Calculated properties

DD-RSH-CAM gives a vacant oxygen site (Va$_{O}$) in tetragonal tungsten trioxide (space group P$\bar{4}$2$_{1}$m) (crystallographic site 4e, x/a = 0.24, y/b = 0.74, z/c = 0.51) (remark: further charges may be stable; The perfect crystal gains by a distortion that a defect or a carrier set off in another calculation, so it is probably unstable at 0 K, and these numbers are for the undistorted form) a (+2/+1) double donor level above the valence band of 3.35 eV, a (+2/+1) double donor level below the conduction band of 0.04 eV, a (+1/0) donor level above the valence band of 3.38 eV and a donor ionization energy (+1/0) of 0.01 eV.